First-principles data

Within transition-state theory on r2SCAN+rVV10, the reaction Ru(tmm)(CO)3 → Ru(tmm)(CO)2* + CO* (Ru(tmm)(CO)3 = tricarbonyl(trimethylenemethane)ruthenium) at a full inhibitor layer of phenylphosphonic acid (bound by PhPO3H2 → PC6H6O3* + ½ H2; 1.9 per nm²) on bare ruthenium(0001) (surface cell area 1.57 nm², p = 10 Pa) (remark: not checked against measurements; from a constrained structure, not a true saddle; the inhibitors move aside, over an unknown barrier; the top may be a constrained point on the way into the layer; with estimated vibrations) is found to have a log10 of the prefactor of the reaction from the adsorbed state in s⁻¹ (250 °C) of 12.8.
The reaction MoO2Cl2 → MoOCl2* + O* on half-monolayer Cl adsorbed in the fourfold hollows of Cu(100) (c(2×2) overlayer) (surface cell area 1.01 nm², p = 10 Pa) was studied in transition-state theory on r2SCAN+rVV10 (remark: this method missed its lab check on sticking probabilities; with estimated vibrations), where its log10 of the prefactor of the reaction from the adsorbed state in s⁻¹ (250 °C) equals 11.5 and its log10 of the rate constant of the reaction from the adsorbed state in s⁻¹ (250 °C) equals -6.7.